First-principles data

Task: estimate the LAK on r2SCAN geometries result for a Zn atom (bonded to 4 O; 3.18 Å from the defect) at an O vacancy (charge 0; the missing O was bonded to 2 In and 2 Zn; nearest metals Zn at 1.6 Å, In at 2.0 Å, Zn at 2.2 Å, In at 2.6 Å and Zn at 2.7 Å) in amorphous In-Zn mixed oxide with a molar In-to-Zn ratio of 1:3 (remark: such values missed their lab check; a learned potential made the glass; it may ionize in a larger cell).
Answer: quadrupole coupling C_Q of ⁶⁷Zn 16.2 MHz

Q: What does HSE06 on r2SCAN geometries give for a Zn atom (bonded to 4 O at 1.94 to 2.05 Å) in amorphous In-Ga-Zn oxide (In:Ga:Zn = 2:1:2) (defect-free, quenched sample 4) (remark: such values missed their lab check; a learned potential made the glass)?
A: The quadrupole coupling C_Q of ⁶⁷Zn is 14.7 MHz.

Task: estimate the LAK on r2SCAN geometries result for a Zn atom (bonded to 4 O; 3.19 Å from the defect) at interstitial H (charge +1; as a hydroxyl; nearest metals Zn at 2.5 Å, In at 2.5 Å, In at 2.7 Å, In at 2.7 Å and In at 2.8 Å) in amorphous In-Zn mixed oxide with a molar In-to-Zn ratio of 1:2 (remark: such values missed their lab check; a learned potential made the glass).
Answer: quadrupole coupling C_Q of ⁶⁷Zn 36.8 MHz

Task: estimate the LAK on r2SCAN geometries result for a Zn atom (bonded to 4 O at 1.94 to 2.07 Å) in amorphous In-Ga-Zn-O (In:Ga:Zn = 5:1:6) (quenched structure 4, no defects) (remark: such values missed their lab check; a learned potential made the glass).
Answer: quadrupole coupling C_Q of ⁶⁷Zn -24.1 MHz

Q: What does r²SCAN give for a Zn atom (bonded to 4 O; 2.81 Å from the defect) at interstitial H (charge +1; as a hydroxyl; nearest metals Zn at 2.5 Å, Zn at 2.7 Å, Zn at 2.8 Å, Ga at 2.8 Å and Ga at 3.1 Å) in amorphous Ga-Zn mixed oxide with a molar Ga-to-Zn ratio of 1:2 (remark: such values missed their lab check; a learned potential made the glass; includes a lasting rearrangement of the glass)?
A: The quadrupole coupling C_Q of ⁶⁷Zn is -26.3 MHz and the field-gradient asymmetry η is 0.53.

Q: What does HSE06 on r2SCAN geometries give for a Zn atom (bonded to 4 O at 1.87 to 2.13 Å) in underdense amorphous InGaZnO₄ of density 5.53 g/cm³ (quenched structure 3, no defects) (remark: such values missed their lab check; a learned potential made the glass)?
A: The quadrupole coupling C_Q of ⁶⁷Zn is 24.6 MHz.

Task: estimate the r²SCAN result for a Zn atom (bonded to 3 O; to 4 O without the defect; 2.29 Å from the defect) at an O vacancy holding one H (charge -1; as H on metal; the missing O was bonded to 1 In, 1 Ga and 2 Zn; nearest metals Ga at 1.9 Å, Zn at 2.0 Å, Zn at 2.3 Å, In at 2.9 Å and Zn at 3.5 Å) in amorphous In-Ga-Zn oxide (In:Ga:Zn = 1:3:6) (remark: such values missed their lab check; a learned potential made the glass; it may ionize in a larger cell; metals trap two of the electrons, and in HSE06 such forms are almost never as stable as charge +1).
Answer: quadrupole coupling C_Q of ⁶⁷Zn 49.0 MHz and field-gradient asymmetry η 0.46

Q: What does r²SCAN give for a Zn atom (bonded to 4 O at 1.90 to 2.07 Å) in amorphous In-Ga-Zn-O (In:Ga:Zn = 1:3:2) (quenched structure 2, no defects) (remark: such values missed their lab check; a learned potential made the glass)?
A: The quadrupole coupling C_Q of ⁶⁷Zn is -21.8 MHz and the field-gradient asymmetry η is 0.20.

Task: estimate the r²SCAN result for a Zn atom (neighbours O at 1.92, 2.00 and 2.06 Å; H at 1.65 Å; nearest metal Zn at 2.81 Å; 1.65 Å from the defect) at an O vacancy holding one H (charge +1; as H on metal; the missing O was bonded to 1 In and 2 Zn; nearest metals Zn at 1.8 Å, In at 2.0 Å, Zn at 2.8 Å, Zn at 2.9 Å and Zn at 3.0 Å) in amorphous In-Ga-Zn-O (In:Ga:Zn = 1:1:2) (remark: such values missed their lab check; a learned potential made the glass).
Answer: quadrupole coupling C_Q of ⁶⁷Zn -21.1 MHz and field-gradient asymmetry η 0.25

Q: What does HSE06 on r2SCAN geometries give for a Zn atom (bonded to 4 O; 2.95 Å from the defect) at interstitial H (charge -1; as H on metal; nearest metals In at 1.9 Å, In at 2.3 Å, Zn at 2.6 Å, Zn at 2.9 Å and In at 3.2 Å) in amorphous In-Zn oxide (In:Zn = 5:1) (remark: such values missed their lab check; a learned potential made the glass; usually not the lowest form at this charge)?
A: The quadrupole coupling C_Q of ⁶⁷Zn is 26.0 MHz.

Q: What does HSE06 on r2SCAN geometries give for a Zn atom (with a share of the trapped electrons; neighbours O at 1.96, 2.01 and 2.06 Å; nearest metal Zn at 2.48 Å; 3.6 Å from the defect) at interstitial H (charge -1; as a hydroxyl; nearest metals Zn at 2.4 Å, Zn at 2.5 Å, In at 2.6 Å, Zn at 2.7 Å and In at 2.9 Å) in amorphous In-Zn mixed oxide with a molar In-to-Zn ratio of 1:5 (remark: such values missed their lab check; a learned potential made the glass; it may ionize in a larger cell; metals trap two of the electrons, and in HSE06 such forms are almost never as stable as charge +1)?
A: The quadrupole coupling C_Q of ⁶⁷Zn is -11.6 MHz and the field-gradient asymmetry η is 0.13.

Q: What does r²SCAN give for a Zn atom (bonded to 5 O at 1.95 to 2.22 Å) in amorphous In-Ga-Zn-O (In:Ga:Zn = 3:1:2) (quenched structure 6, no defects) (remark: such values missed their lab check; a learned potential made the glass)?
A: The quadrupole coupling C_Q of ⁶⁷Zn is -16.2 MHz and the field-gradient asymmetry η is 0.27.

Task: estimate the HSE06 on r2SCAN geometries result for a Zn atom (bonded to 4 O at 1.89 to 2.19 Å) in amorphous In-Ga-Zn-O (In:Ga:Zn = 4:2:3) (quenched structure 1, no defects) (remark: such values missed their lab check; a learned potential made the glass).
Answer: quadrupole coupling C_Q of ⁶⁷Zn -27.2 MHz

Q: What does r2SCAN with semicore states give for a Zn atom (bonded to 4 O at 1.93 to 2.03 Å) in amorphous Ga-Zn mixed oxide with a molar Ga-to-Zn ratio of 1:1 (quenched structure 1, no defects) (remark: such values missed their lab check; a learned potential made the glass)?
A: The quadrupole coupling C_Q of ⁶⁷Zn is -11.4 MHz.

Q: What does LAK on r2SCAN geometries give for a Zn atom (bonded to 5 O; to 4 O without the defect; 3.11 Å from the defect) at interstitial H (charge -1; as H on metal; nearest metals In at 1.8 Å, In at 1.9 Å, Zn at 3.1 Å, In at 3.3 Å and Ga at 3.3 Å) in amorphous In-Ga-Zn oxide (In:Ga:Zn = 4:1:1) (remark: such values missed their lab check; a learned potential made the glass; usually not the lowest form at this charge)?
A: The quadrupole coupling C_Q of ⁶⁷Zn is 34.5 MHz.

Q: What does LAK on r2SCAN geometries give for a Zn atom (bonded to 4 O; 2.36 Å from the defect) at an O vacancy holding two H (charge +2; as one H on metal and a hydroxyl; the missing O was bonded to 2 Ga and 1 Zn; nearest metals Ga at 1.8 Å, Zn at 1.9 Å, Ga at 2.0 Å, Ga at 3.2 Å and Ga at 3.4 Å) in amorphous In-Ga-Zn oxide (In:Ga:Zn = 1:1:4) (remark: such values missed their lab check; a learned potential made the glass)?
A: The quadrupole coupling C_Q of ⁶⁷Zn is -15.3 MHz.

Task: estimate the HSE06 on r2SCAN geometries result for a Zn atom (bonded to 4 O at 1.91 to 2.10 Å) in amorphous In-Ga-Zn-O (In:Ga:Zn = 1:2:1) (quenched structure 2, no defects) (remark: such values missed their lab check; a learned potential made the glass).
Answer: quadrupole coupling C_Q of ⁶⁷Zn 20.2 MHz

Q: What does HSE06 on r2SCAN geometries give for a Zn atom (bonded to 4 O at 1.92 to 2.06 Å) in amorphous In-Ga-Zn oxide (In:Ga:Zn = 2:2:1) (defect-free, quenched sample 2) (remark: such values missed their lab check; a learned potential made the glass; the sign means little, as η is near 1)?
A: The quadrupole coupling C_Q of ⁶⁷Zn is -27.0 MHz.

Task: estimate the LAK on r2SCAN geometries result for a Zn atom (bonded to 4 O; 2.65 Å from the defect) at interstitial H (charge -1; as a hydroxyl; nearest metals Ga at 2.4 Å, Zn at 2.6 Å, In at 2.7 Å, Ga at 2.8 Å and In at 2.9 Å) in amorphous In-Ga-Zn-O (In:Ga:Zn = 3:2:1) (remark: such values missed their lab check; a learned potential made the glass; it may ionize in a larger cell; metals trap two of the electrons, and in HSE06 such forms are almost never as stable as charge +1).
Answer: quadrupole coupling C_Q of ⁶⁷Zn 18.2 MHz

Q: What does LAK on r2SCAN geometries give for a Zn atom (with a share of the trapped electrons; neighbours O at 1.94, 1.97 and 1.99 Å; nearest metal Ga at 2.49 Å; 2.74 Å from the defect) at interstitial H (charge -1; as a hydroxyl; nearest metals Ga at 2.5 Å, Ga at 2.5 Å, Zn at 2.6 Å, Zn at 2.7 Å and Ga at 3.1 Å) in amorphous Ga-Zn oxide (Ga:Zn = 2:1) (remark: such values missed their lab check; a learned potential made the glass; metals trap two of the electrons, and in HSE06 such forms are almost never as stable as charge +1; includes a lasting rearrangement of the glass)?
A: The quadrupole coupling C_Q of ⁶⁷Zn is 11.8 MHz and the field-gradient asymmetry η is 0.42.